DFT results

- MnRu2Zn (space group R-3m): r2SCAN calculated E_gap 0.0 eV
- Hf2N (space group I41/amd): LDA atomic volume 15 Å^3/atom